{"compound": "monoclinic C6H4BClF3PO2", "space_group": "C2/c", "method": "SevenNet-0+D3(BJ) (machine-learned potential)", "wavenumber of the lowest-lying optical phonon at the Brillouin zone centre (negative if imaginary) [cm⁻¹]": 20.77}
{"compound": "LaPdSi2", "space_group": "Cmcm", "method": "PBEsol", "wavenumber of the lowest-lying optical phonon at the Brillouin zone centre (negative if imaginary) [cm⁻¹]": 86.86}